DFT results

HSE06 run on BaAu4Bi [F-43m], Sr on the Ba site (Sr_Ba), 25% Sr finished: DOS near E_F (about ±0.4 eV) = 0.259 states/eV per atom